Simulation summary

crystal & symmetry & theory & remark & result \\
\hline
Bi$_{3}$Al$_{2}$Cs$_{3}$ & No. 11 & r²SCAN+rVV10 & - & electrons per atom (filled shells, Cs 5p) 6.0; band centre from the valence band top (filled shells, Cs 5p) -9.65 eV; electrons per atom (filled shells, Al 3p) 1.9; electrons per atom (filled shells, Bi 6s) 1.7; band centre from the valence band top (filled shells, Bi 6s) -10.22 eV; electrons per atom (filled shells, Bi 6p) 4.0 \\
Pd$_{2}$Zr$_{2}$P$_{3}$ & No. 12 & r2SCAN meta-GGA & metallic, and in good metals electrons carry most of the heat & bulk over shear modulus 2.14; longitudinal sound speed 5.85 km/s; transverse sound speed 3.14 km/s; mean sound speed 3.51 km/s; Debye temperature 408 K; minimum lattice thermal conductivity 1.0 W/(m K) \\
Cu$_{2}$GeO$_{3}$ & No. 9 & r²SCAN shifted to the HSE06 gap & - & refractive index at 589 nm (nearly perpendicular to the ab plane) 2.22; refractive index at 589 nm (along b) 2.36; refractive index at 589 nm (at 8° from a) 2.41 \\
Rh3GeB & P4/mbm & r2SCAN meta-GGA & - & colour CIELAB (L*) 78; colour CIELAB (a*) 1; colour CIELAB (b*) 1; colour CIELAB (C*) 2 \\
FeKTeO$_{6}$ & No. 149 & r²SCAN+U & - & electron density of states mass 3.5 m_e; effective density of conduction states at 300 K 1.7e+20 per cm³; distance to the next conduction band of its spin 0.43 eV; distance to the conduction bottom of the other spin 0.40 eV; hole mass 9.9 m_e; hole density of states mass 15 m_e \\
Sn$_{6}$Ir$_{4}$Y & No. 121 & r2SCAN meta-GGA & - & mean Bader basin volume (Y) 16.4 Å³; mean Bader basin volume (Ir) 23.3 Å³; mean Bader basin volume (Sn) 21.1 Å³ \\
AgLi$_{2}$GeF$_{8}$ & No. 65 & r2SCAN meta-GGA & - & formation energy -2.51 eV per atom \\
Fr$_{5}$I$_{2}$Cl$_{3}$ & No. 12 & r²SCAN+rVV10 & - & mean Bader charge (Fr) 0.85 e; mean Bader charge (I) -0.82 e; mean Bader charge (Cl) -0.86 e \\
Sr2GdCu2GaO7 & Ima2 & r2SCAN meta-GGA & - & volume 13.1 Å³ per atom \\
La$_{2}$CaSe$_{4}$ & No. 10 & r²SCAN+rVV10 shifted to the HSE06 gap & - & refractive index at long wavelengths 2.43; electronic permittivity 5.88; refractive index at 589 nm 2.65; birefringence at long wavelengths 0.114; birefringence at 589 nm 0.147; onset of direct absorption at 1 per μm 2.64 eV \\
AlGa$_{2}$LaS$_{6}$ & No. 15 & r2SCAN meta-GGA & - & field gradient Vzz (La) -15.1 ×10²¹ V/m²; field gradient's asymmetry (La) 0.55; quadrupole coupling size (La) 75.2 MHz; highest NQR line (La) 15.6 MHz; field gradient Vzz (Ga) -5.03 ×10²¹ V/m²; field gradient's asymmetry (Ga) 0.51 \\
Ni$_{2}$Ca$_{2}$Sr & No. 15 & r2SCAN meta-GGA & - & quadrupole coupling size (Ca) 2.43 MHz; highest NQR line (Ca) 0.481 MHz; field gradient Vzz (Ni) -2.24 ×10²¹ V/m²; field gradient's asymmetry (Ni) 0.43; quadrupole coupling size (Ni) 8.76 MHz; highest NQR line (Ni) 4.51 MHz \\
NaTlSiF6 & P312 & r2SCAN meta-GGA & - & hole mass (in the ab plane) 2.3 m_e; hole mass (along c) 1.1 m_e \\
C$_{6}$H$_{16}$Cl$_{2}$CuN$_{8}$O$_{2}$S$_{2}$ & No. 14 & r²SCAN+rVV10 & - & nearest neighbours (O–H) 0.98 Å; nearest neighbours (N–H) 1.04 Å; nearest neighbours (C–H) 1.09 Å; nearest neighbours (C–N) 1.31 Å; nearest neighbours (C–S) 1.68 Å; nearest neighbours (Cu–N) 2.04 Å \\
Sc2NiAs2 & P63mc & r2SCAN meta-GGA & metallic, and in good metals electrons carry most of the heat & bulk over shear modulus 1.73; longitudinal sound speed 5.90 km/s; transverse sound speed 3.37 km/s; mean sound speed 3.74 km/s; Debye temperature 429 K; minimum lattice thermal conductivity 1.0 W/(m K) \\
SnIn$_{2}$Lu & No. 123 & r2SCAN meta-GGA & - & electrons per atom (filled shells, In 5p) 2.0; band centre from the Fermi level (filled shells, In 5p) -3.67 eV; electrons per atom (filled shells, Sn 5s) 1.4; band centre from the Fermi level (filled shells, Sn 5s) -7.25 eV; electrons per atom (filled shells, Sn 5p) 2.5; band centre from the Fermi level (filled shells, Sn 5p) -3.29 eV \\
Ir$_{4}$FeTi$_{5}$ & No. 123 & r2SCAN meta-GGA & - & absorption of a small sphere in water (400 to 700 nm) 9.1 μm²/μm³; absorption of a small sphere in water (700 to 1350 nm) 4.6 μm²/μm³ \\
ScCo2CP & Cmcm & r2SCAN meta-GGA & - & hydrostatic bulk modulus 200 GPa \\
CsLiTiF6 & Pbcn & r²SCAN + SOC & - & valence spin splitting 0.00 meV; valence spin splitting coefficient α 0.00 eV Å; conduction spin splitting 0.00 meV; conduction spin splitting coefficient α 0.00 eV Å \\
PtPdSb$_{6}$ & No. 12 & r²SCAN+rVV10 & - & mean Bader charge (Pd) -0.50 e; mean Bader charge (Pt) -0.88 e; mean Bader charge (Sb) 0.23 e \\
SnCaSr & No. 189 & HSE06 hybrid DFT & - & calculated least direct gap 0.31 eV; calculated band gap with spin-orbit coupling 0.27 eV; calculated least direct gap with spin-orbit coupling 0.27 eV \\
CuTbSrSe$_{3}$ & No. 63 & r2SCAN meta-GGA & - & formation energy -1.80 eV per atom \\
GaCuFeTi & No. 216 & r2SCAN meta-GGA & - & shear modulus 68.3 GPa; Young's modulus 178 GPa; Poisson ratio 0.30; density 7.50 g/cm³; hydrostatic bulk modulus 148 GPa; universal anisotropy index 1.6 \\
WV$_{3}$ & No. 71 & r2SCAN meta-GGA & - & volume 13.9 Å³ per atom \\